DFT results

| crystal | symmetry | theory | remark | enthalpy of mixing ΔH_mix from the R-3 end members K3YCl6 and Na3YCl6 [meV atom⁻¹] |
|---|---|---|---|---|
| Cl6K2NaY | R-3 | HSE06 | doubtful: the cell and its end members may not have kept one structure | -6.296 |